1. NbTi2CN2 (space group I4/mmm): PET-MAD-S 1.6 (machine-learned potential) volume 10.2 Å³/atom
2. Sr2MgBi2 (space group Cmc21), (100) surface, 9.7 Å film: TM electron affinity (EA) 3.29 eV
3. In3Al2GaP3Sb3 (space group Pmm2): LAK (remark: doubtful: it includes the strain energy of another functional's geometry) ΔE_mix vs. Pmm2 GaAl5P3Sb3 and Pmm2 GaIn5P3Sb3 13.41 meV/atom
4. Al4Cu3AgTi4 (space group Amm2): MGGAC near-Fermi-level density of states (DOS, window half-width ≈ 0.4 eV) 0.528 states/eV per atom, spin polarization P close to the Fermi level -3.79 %, largest local magnetic moment (spin contribution) 1.082 Bohr magnetons
5. Al6As5Sb (space group P3m1), neutral As-on-Al antisite (site 4 of 6), 48-atom cell, from the pure elements: MACE-MPA-0 (machine-learned potential) energy of formation 1.91 eV
6. Zr2MoRh (space group Fm-3m), (110) surface, 4.6 Å film: DFT (r2SCAN) surface formation energy 2.02 J m-2
7. Zr4HfSe7Te3 (space group P3m1), Bi_Zr center (site 1 of 4), 25% Bi doping: r2SCAN+D3(BJ)-ATM near-Fermi-level density of states (DOS, window half-width ≈ 0.4 eV) 0.238 states/eV per atom
8. Sc3Se2S (space group Immm), (100) surface, 5.6 Å film: DFT (r2SCAN) WF 2.93 eV
9. Ti2MoAl3 (space group Cmmm): DFT (PBEsol) lowest zone-center optical phonon frequency (negative if imaginary) 186.2 cm^-1
10. In2Al2NP3 (space group Pmm2), C substituting for P (site 1 of 2), 1 in 12: DFT (r2SCAN) (remark: doubtful: the moment doesn't fit the electron count, so bands are partly filled on this k-mesh) calculated max. energy gap near E_F 0.357 eV, calculated energy separation between the highest filled and lowest empty states 0.000 eV
11. RhPtGe (space group F-43m), Pd substituting for Rh, 1 in 8: DFT (r2SCAN) lattice constant a 5.761 Å, doped-site bond distance d_avg, averaged over the 4 nearest neighbours 2.531 Å, ΔV_atom/V_atom 0.408 %
12. MgPSe3 (space group R-3), ultrathin sheet, number of layers: 1: HSEsol calculated lowest direct bandgap 3.007 eV
13. BiSb3Te6 (space group Pm): r2SCAN+D3(BJ) ΔH_f -0.16 eV per atom
14. Zn2Ni9Fe (space group P4/mmm): BEEF-vdW near-Fermi-level density of states (DOS, window half-width ≈ 0.4 eV) 0.985 states/eV per atom, spin polarization P close to the Fermi level -41.66 %, largest local magnetic moment (spin contribution) 2.755 Bohr magnetons
15. InGa3N2Sb2 (space group C2), Sn substituting for Sb, 12.5% Sn: DFT (r2SCAN) lattice constant a 11.62 Å, lattice constant b 5.390 Å, cell length c 5.557 Å, doped-site bond distance d_avg, averaged over the 4 nearest neighbours 2.672 Å, ΔV_atom/V_atom 0.214 %
16. Fe3Mg2P (space group R-3m), Ru_Fe center, 1 out of 12: hybrid DFT (HSE06) (remark: not the ground state) near-Fermi-level density of states (DOS, window half-width ≈ 0.4 eV) 0.323 states/eV per atom, spin polarization P close to the Fermi level -12.03 %, net spin magnetic moment per cell 29.75 Bohr magnetons, largest local magnetic moment (spin contribution) 3.007 Bohr magnetons
17. Ti2Ca2SO5 (space group Fmm2): DFT (PBEsol) (remark: doubtful: the cell and its end members may not have kept one structure) ΔE_mix vs. I4/mcm CaTiO3 and I4/mcm CaTiS3 14.25 meV/atom
18. Pd7Co (space group C2/m), Fe_Co center, 1 out of 4: DFT (PBEsol) near-Fermi-level density of states (DOS, window half-width ≈ 0.4 eV) 1.345 states/eV per atom, spin polarization P close to the Fermi level -31.65 %, net spin magnetic moment per cell 18.57 Bohr magnetons, largest local magnetic moment (spin contribution) 3.319 Bohr magnetons
19. CaCuAs (space group I41md): HSEsol+SOC calculated E_gap 0.00 eV
20. Au2MgO4 (space group C2/c), neutral V_Mg center, calculated in a cell of 28 atoms: DFT (r2SCAN) net spin magnetic moment per cell 2 Bohr magnetons, largest local magnetic moment (spin contribution) 0.418 Bohr magnetons
21. RbAmCO5 (space group P63/mmc), Zr substituting for Am, 16.7% Zr: DFT (PBEsol) net spin magnetic moment per cell 19 Bohr magnetons, largest local magnetic moment (spin contribution) 3.208 Bohr magnetons
22. Y3PSe2(10-10) surface (space group P-3m1), 13.8-Å-thick slab: hybrid DFT (HSE06) (remark: doubtful: it includes the strain energy of another functional's geometry) surface formation energy 1.14 J m-2
23. Al2InNi3 (space group P4/mmm): DFT (PBEsol) lowest zone-center optical phonon frequency (negative if imaginary) 105.5 cm^-1
24. In6P5As (space group C2): r2SCAN+D3(BJ)-ATM volume 25.9 Å³/atom
25. IrLaGeN (space group P4/nmm): DFT (PBEsol) near-Fermi-level density of states (DOS, window half-width ≈ 0.2 eV) 0.361 states/eV per atom, Hill-averaged shear modulus G_H 71.96 GPa, Young's modulus E in the Hill approximation 187.3 GPa, elastic constant C11 220.5 GPa, elastic constant C12 110.6 GPa, elastic constant C13 115.4 GPa
26. YBa2S3, (10-10) thin film, approximately 14 Å thick, indexed in the ordered unit cell, with Ca on the outermost Ba sites: DFT (r2SCAN) near-Fermi-level density of states (DOS, window half-width ≈ 0.2 eV) 0.353 states/eV per atom
27. Y2C3N6 (space group R-3c): DFT (PBEsol) calculated E_gap 3.89 eV
28. CuMnZrS4 (space group Imma), Te substituting for S (next to 1 Cu, 1 Mn and 2 Zr), 1 in 16: hybrid DFT (HSE06) near-Fermi-level density of states (DOS, window half-width ≈ 0.4 eV) 0.211 states/eV per atom, spin polarization P close to the Fermi level 89.20 %, net spin magnetic moment per cell 16 Bohr magnetons, largest local magnetic moment (spin contribution) 4.317 Bohr magnetons
29. MnYCsBr6(11-20) surface (space group P312), 3.5-Å-thick slab: HISS calculated E_gap 5.06 eV
30. CuLi4Cl5 (space group R3m), Br_Cl center (site 5 of 5), 6.67% Br doping: hybrid DFT (HSE06) calculated max. energy gap near E_F 3.671 eV, calculated energy separation between the highest filled and lowest empty states 3.671 eV
31. Ti3Se4 (space group P63/m): r2SCAN+SOC (remark: doubtful: the average over energy may be far from the value at the Fermi level itself, and can even change the other way) near-Fermi-level density of states (DOS, window half-width ≈ 0.4 eV) 0.595 states/eV per atom
32. Zn5Ag (space group P-62m): hybrid DFT (HSE06) near-Fermi-level density of states (DOS, window half-width ≈ 0.4 eV) 0.153 states/eV per atom